Calculated properties

LuGe<sub>2</sub>TaO<sub>8</sub> (No. 82), neutral point defect v<sub>Ge</sub> (site 2 of 2), 24 atoms/cell
functional: DFT-r2SCAN
calculated gap between filled and empty levels: 0.880 eV

B2 ScPt (Pm-3m), (110) surface, 13.8 Å film
functional: DFT-r2SCAN
surface energy: 1.2 J/m2

Mg<sub>4</sub>HgPbSe<sub>4</sub>Te<sub>2</sub> (No. 8)
functional: GLLB-SC
calculated band gap: 2.1 eV

MgCdSSe (No. 31)
functional: DFT (LDA)
remark: doubtful: it includes the strain energy of another functional's geometry
energy of formation: -1.0 eV/atom

barium cadmium oxide BaCdO<sub>2</sub> (No. 62)
functional: DFT-r2SCAN
calculated smallest direct gap: 1.505 eV

scandium bismuth ruthenium oxide ScBiRu<sub>2</sub>O<sub>6</sub> (No. 146), point defect Mg<sub>Sc</sub>, 1 in every 4 substituted
functional: DFT-HSE06
remark: doubtful: the average over energy may be far from the value at the Fermi level itself, and can even change the other way
density of states within about 0.4 eV of the Fermi level: 0.399 states/eV per atom

In3Al4P2As5 (Cm), neutral Al vacancy (site 1 of 4), 42-atom cell
functional: DFT-HSE06
remark: doubtful
calculated widest gap near the Fermi level: 1.119 eV
net spin moment of the cell: 3 μB
largest spin moment on one atom: 0.277 μB

Ti<sub>2</sub>V<sub>2</sub>C<sub>3</sub>N (No. 166), point defect Fe<sub>V</sub>, 1 in every 8 substituted
functional: BEEF-vdW
density of states within about 0.4 eV of the Fermi level: 0.421 states/eV per atom

hafnium telluride HfTe<sub>2</sub> (No. 164), -2.4% biaxial strain in the (0001) plane
functional: DFT (LDA)
density of states within about 0.4 eV of the Fermi level: 0.326 states/eV per atom

barium lead vanadium oxide BaPb<sub>3</sub>V<sub>2</sub>O<sub>8</sub> (No. 38)
functional: DFT-r2SCAN
remark: doubtful: the run may have ended in a false, metastable or unconverged electronic or spin state
density of states within about 0.4 eV of the Fermi level: 0.271 states/eV per atom
spin polarisation near the Fermi level: 98.71 %

YBiC<sub>3</sub>N<sub>6</sub> (No. 161)
functional: CAM-B3LYP
calculated band gap: 6.6 eV

VWSn intermetallic (No. 139), (101) surface plane, 9.4 Å thick film
functional: DFT-PBEsol
surface energy: 2.2 J/m2